First-principles data

Within DFT (r2SCAN), monoclinic TaTe2 in C2/m, no. 12 (uniaxial strain ∥ [100]: -4.5%) is found to have an electronic density of states near the Fermi level (within about 0.2 eV) of 0.321 states/eV per atom.